First-principles data

ZrSi₃C₂Ge₂ in P3m1 by vdW-DF-cx -> density of states N(E) averaged over approximately EF ± 0.4 eV 0.278 states/eV per atom
NiCoSi₄ in R3̄m, under biaxial strain of +2% in the (101̄0) plane, other dimensions fixed by PBEsol -> density of states N(E) averaged over approximately EF ± 0.4 eV 0.227 states/eV per atom, strain energy Es 12.66 meV/atom, ⟨σ∥⟩ (tension positive) 7.635 GPa
Sn₃Si₃C₄Ge₂ in P3m1 by LDA -> density of states N(E) averaged over approximately EF ± 0.4 eV 0.151 states/eV per atom
Nb₃Ta₃CN₅ in Cm by r²SCAN -> density of states N(E) averaged over approximately EF ± 0.4 eV 0.259 states/eV per atom